Calculated properties

At the PET-OMAD-S (machine-learned potential) level, PdAg$_{2}$Au$_{2}$ (space group Pmmm) (SL with (m, n) = (1, 1)) shows a formation energy of -0.07 eV atom⁻¹.
According to DFT-PBEsol, K$_{2}$AlInSb$_{2}$ (space group P2/m) (SL with (m, n) = (2, 2)) has a formation energy of -0.31 eV atom⁻¹.
At the DFT-PBEsol level, CoCuF$_{4}$ (space group Cmmm) (SL with (m, n) = (1, 1)) shows a formation energy of -1.59 eV atom⁻¹.
According to rSCAN, Rb2Al2AsP (space group P2/m) (1 + 1 superlattice) (remark: doubtful: it includes the strain energy of another functional's geometry) has a formation energy of -0.57 eV atom⁻¹.
At the DFT-PBEsol level, AgSb (space group Pmma) shows a formation energy of 0.06 eV atom⁻¹.
At the DFT (r2SCAN) level, Ti$_{2}$Ta$_{2}$C$_{3}$ (space group C2/m) shows a formation energy of -0.89 eV atom⁻¹.
According to DFT (r2SCAN), SrLi2O2 (space group I41/amd) has a formation energy of -2.23 eV atom⁻¹.
According to DFT (LDA), K$_{2}$ZrTiO$_{6}$ (space group P2/m) (SL with (m, n) = (2, 2)) (remark: doubtful: it includes the strain energy of another functional's geometry) has a formation energy of -2.71 eV atom⁻¹.
At the DFT-PBEsol level, Ir2PtNi (space group I-4m2) shows a formation energy of 0.01 eV atom⁻¹.
According to r2SCAN+rVV10, HfZrSn$_{2}$S$_{8}$ (space group P2/m) (SL with (m, n) = (1, 1)) (remark: doubtful: it includes the strain energy of another functional's geometry) has a formation energy of -1.16 eV atom⁻¹.
At the DFT-PBEsol level, TaNbFe$_{2}$Ni$_{4}$ (space group P4/mmm) (SL with (m, n) = (1, 1)) shows a formation energy of -0.24 eV atom⁻¹.
According to RPA@r2SCAN, SrO2 (space group C2/c) has a formation energy of -2.16 eV atom⁻¹. As measured, SrO2 (I4/mmm) has a formation enthalpy of -2.22 eV/atom (298 K).